N_O defect in amorphous InGaZnO₄, charge +1, as N bonded to an O, with O bonded to In at 2.11 Å, In at 2.15 Å, and N bonded to Ga at 1.93 Å, Ga at 1.97 Å, In at 2.22 Å by DFT-r2SCAN (remark: a learned potential made the glass) => O-N bond length 1.527 Å, highest harmonic wavenumber of the defect's atoms, with the host held 776 cm-1, Bader charge of that O -0.89 e, Bader charge of that N -0.92 e
nitrogen-on-oxygen substitutional defect in amorphous indium-gallium-zinc oxide (In:Ga:Zn molar ratio of 2:2:1), charge +1, as N bonded to an O, with O bonded to Zn at 1.96 Å, In at 2.24 Å, In at 2.27 Å, and N bonded to Ga at 1.88 Å, In at 2.12 Å by DFT-r2SCAN (remark: a learned potential made the glass) => O-N bond length 1.579 Å, highest harmonic wavenumber of the defect's atoms, with the host held 754 cm-1, Bader charge of that O -0.92 e, Bader charge of that N -0.87 e
O-site N in amorphous Ga-Zn mixed oxide ([Ga]:[Zn] = 5:1), charge +1, as N bonded to an O, with O bonded to Zn at 1.93 Å, Ga at 1.97 Å, and N bonded to Ga at 1.91 Å, Ga at 2.00 Å, Ga at 2.27 Å by DFT-r2SCAN (remark: a learned potential made the glass) => O-N bond length 1.498 Å, highest harmonic wavenumber of the defect's atoms, with the host held 842 cm-1, Bader charge of that O -0.90 e, Bader charge of that N -0.88 e
nitrogen-on-oxygen substitutional defect in amorphous indium-gallium-zinc oxide (In:Ga:Zn molar ratio of 5:1:3), charge +1, as N bonded to an O, with O bonded to Zn at 1.97 Å, In at 2.09 Å, In at 2.25 Å, and N bonded to In at 2.13 Å, Zn at 2.17 Å, In at 2.25 Å by DFT-r2SCAN (remark: a learned potential made the glass) => O-N bond length 1.582 Å, highest harmonic wavenumber of the defect's atoms, with the host held 699 cm-1, Bader charge of that O -0.95 e, Bader charge of that N -0.85 e